First-principles data

We ran r²SCAN on the (201) surface of SrCaAuBi (P4/nmm) and found that its E$_{surf}$ is 0.54 J/m².